DFT results

crystal	space group	case	method	result
ScFePt2	C2/m	-	PBEsol+DMFT	max. long-lived d moment (PM state) 2.585 Bohr magnetons; highest instantaneous on-site magnetic moment of the d electrons 2.751 Bohr magnetons
Al2 Co3 Zr1	P4/mmm	-	PBEsol+DMFT	max. long-lived d moment (PM state) 0.187 Bohr magnetons; highest instantaneous on-site magnetic moment of the d electrons 1.404 Bohr magnetons; effective mass enhancement 1.355
RuN<sub>2</sub> (ruthenium dinitride)	Pnnm	-	PBEsol+DMFT	max. long-lived d moment (PM state) 0.134 Bohr magnetons; highest instantaneous on-site magnetic moment of the d electrons 1.465 Bohr magnetons; effective mass enhancement 1.192
antiperovskite tetramanganese nitride	Pm-3m	+0.5% uniaxial strain along [001]	PBEsol+DMFT	max. long-lived d moment (PM state) 3.858 Bohr magnetons; highest instantaneous on-site magnetic moment of the d electrons 3.950 Bohr magnetons
Mn2 Os1 Si1	Pmmm	-	PBEsol+DMFT	max. long-lived d moment (PM state) 2.594 Bohr magnetons; highest instantaneous on-site magnetic moment of the d electrons 2.962 Bohr magnetons
Co3 Fe2 Ge1	P-3m1	-3% uniaxial strain along [0001]	PBEsol+DMFT	max. long-lived d moment (PM state) 2.547 Bohr magnetons; highest instantaneous on-site magnetic moment of the d electrons 2.756 Bohr magnetons
C1 N2 Ti3	Cm	-	PBEsol+DMFT	max. long-lived d moment (PM state) 0.181 Bohr magnetons; highest instantaneous on-site magnetic moment of the d electrons 1.481 Bohr magnetons; effective mass enhancement 1.216
SrV2O6	C2/m	-	PBEsol+DMFT	max. long-lived d moment (PM state) 0.000 Bohr magnetons; highest instantaneous on-site magnetic moment of the d electrons 1.464 Bohr magnetons
Co5 Mn1 Pd2	I4/mmm	-	PBEsol+DMFT	max. long-lived d moment (PM state) 3.679 Bohr magnetons; highest instantaneous on-site magnetic moment of the d electrons 3.807 Bohr magnetons
Cu4 Ni1 Zr1	F-43m	-	PBEsol+DMFT	max. long-lived d moment (PM state) 0.047 Bohr magnetons; highest instantaneous on-site magnetic moment of the d electrons 0.997 Bohr magnetons; effective mass enhancement 1.108
Ir1 V1 Zr1	Imma	-	PBEsol+DMFT	max. long-lived d moment (PM state) 0.213 Bohr magnetons; highest instantaneous on-site magnetic moment of the d electrons 1.867 Bohr magnetons; effective mass enhancement 1.154
Ca2 Ge3 Mn4 Pb1	Amm2	on the lattice of Ba2Mn4PbGe3	PBEsol+DMFT	max. long-lived d moment (PM state) 3.005 Bohr magnetons; highest instantaneous on-site magnetic moment of the d electrons 3.297 Bohr magnetons
Ag1 Ni2 Ru3	P3m1	-	PBEsol+DMFT	max. long-lived d moment (PM state) 0.391 Bohr magnetons; highest instantaneous on-site magnetic moment of the d electrons 1.577 Bohr magnetons; effective mass enhancement 1.851
Ag1 Ga1 V2	P4/mmm	-	PBEsol+DMFT	max. long-lived d moment (PM state) 0.579 Bohr magnetons; highest instantaneous on-site magnetic moment of the d electrons 2.018 Bohr magnetons; effective mass enhancement 1.607
SnMoS3Te	P3m1	-	PBEsol+DMFT	max. long-lived d moment (PM state) 0.000 Bohr magnetons; highest instantaneous on-site magnetic moment of the d electrons 1.747 Bohr magnetons; effective mass enhancement 1.023
VCrTi2Ta2C6	C2	-	PBEsol+DMFT	max. long-lived d moment (PM state) 0.987 Bohr magnetons; highest instantaneous on-site magnetic moment of the d electrons 2.155 Bohr magnetons; effective mass enhancement 1.574